With transition-state theory on rev-vdW-DF2//r2SCAN+rVV10 (no better than guessing on published processes), we obtain for the initial uptake of (benzene)(1,3-cyclohexadiene)ruthenium after the inhibitor aniline (100 Pa; a layer with a one-molecule gap in each cell wherever it stays) on bare Ru(0001) versus methylated amorphous SiO2 (SiOCH model) with 2.8 Si-CH3 per nm² and 1.4 OH per nm² (precursor partial pressure 10 Pa) (remark: this method missed its lab check on sticking probabilities; first steps on ideal surfaces, not a film's selectivity; one patch of a glass that a learned potential made; the limits are for a further step that takes 1 s or no time; the slab may have a lower form; this approach missed its lab check on selectivity; uptake on Ru(0001) may be too high; uptake on SiOCH is rough) a lower limit of log_10[R_uptake(Ru(0001))/R_uptake(SiOCH)] at 150 °C of 11.1, a lower limit of log_10[R_uptake(Ru(0001))/R_uptake(SiOCH)] at 250 °C of 10.2, a lower limit of log_10[R_uptake(Ru(0001))/R_uptake(SiOCH)] at 350 °C of 9.6, an upper limit of the log10 uptake-rate ratio Ru(0001)/SiOCH at 150 °C of 14.4, an upper limit of the log10 uptake-rate ratio Ru(0001)/SiOCH at 250 °C of 15.4 and an upper limit of the log10 uptake-rate ratio Ru(0001)/SiOCH at 350 °C of 16.1.